Simulation summary

m-HfO₂(001) on a-SiO₂, Hf atom (bonded to 6 O at 2.00 to 2.25 Å; 2.3 Å from the defect's centre; 4.0 Å into the monoclinic HfO2 from the interface) at an O vacancy (charge +2; 5.9 Å into the monoclinic HfO2 from the interface) in a stack
functional: HSE06
remark: one small model of the interface
ground-state Hf partial charge from intrinsic atomic orbitals: 1.55 e

HfO₂/SiO₂ gate stack on Si(001), Hf atom (bonded to 5 O at 1.98 to 2.29 Å; 2.1 Å from the defect's centre; 1.2 Å into the amorphous HfO2 from the SiO2/HfO2 interface nearest the channel's upper face) at an O vacancy (charge 0; 2.7 Å into the amorphous HfO2 from the SiO2/HfO2 interface nearest the channel's upper face) in a stack
functional: HSE06
remark: one small model of the interface
ground-state Hf partial charge from intrinsic atomic orbitals: 1.37 e

orthorhombic Hf0.5Zr0.5O2(100) on amorphous SiO2, Hf atom (bonded to 6 O at 2.02 to 2.16 Å; 2.3 Å from the defect's centre; 6.5 Å into the orthorhombic Hf0.5Zr0.5O2 from the interface) at an O vacancy (charge +2; 5.9 Å into the orthorhombic Hf0.5Zr0.5O2 from the interface) in a stack
functional: HSE06
remark: one small model of the interface; the alloy is an ordered stand-in
ground-state Hf partial charge from intrinsic atomic orbitals: 1.53 e